At the DFT-r2SCAN level, Ni3CaB (Pm-3m) shows a calculated density of 6.01 g/cm³, an energy relative to competing phases of 142 meV/atom, a cohesive energy Ec of 4.63 eV/atom and a DOS at the Fermi level of 0.46 per eV per atom.

At the r²SCAN+rVV10 level, MgCd5As4 (Pmmn) (remark: without scattering by electrons) shows a lattice thermal conductivity along the a axis at 300 K from the Boltzmann transport equation with r2SCAN of 0.58 W/m-K, a b-axis κl at T = 300 K obtained by solving the BTE with the r²SCAN functional of 0.59 W/m-K, a r2SCAN BTE lattice thermal conductivity along c at 300 K of 0.46 W/m-K, a direction-averaged phonon thermal conductivity of the isotopically pure crystal at 300 K from the Boltzmann transport equation with r2SCAN of 0.55 W/m-K and a largest eigenvalue of κ_lat (r2SCAN, phonon BTE, T = 300 K) of 0.59 W/m-K.

According to isotropic Eliashberg theory in r²SCAN, W5Si3-type V5Si3 (spin-orbit: if heavy) has a r2SCAN superconducting transition temperature from isotropic Eliashberg theory including any spin-orbit correction of 0.3 K.

According to r²SCAN+U, chalcocyanite (CuSO4) has a bulk modulus K of 74 GPa.